{"formula": "Ca-substituted rocksalt BaO (2 Ca_Ba per 16-f.u. cell)", "case": "one quasi-random cell, stress-free, space group Fmm2, pseudocubic axes a ≤ b ≤ c, single domain at 0 K and fixed strain", "xc": "DFT-PBEsol", "remark": "the same calculation in r2SCAN+rVV10 missed its lab check; a very soft mode makes the permittivity uncertain along one axis; functionals disagree on whether it's polar; the cell is polar, so this may be a frozen ferroelectric's response", "smallest eigenvalue of the static dielectric tensor": 39.6, "middle eigenvalue of the static dielectric tensor": 313, "largest eigenvalue of the static dielectric tensor": 343}